DFT results

DFT-HSE06 run on ordered W₀.₅Mo₀.₅Ge₀.₅Si₁.₅ (space group Cmcm, orthorhombic) finished: calculated E_gap = 0.00 eV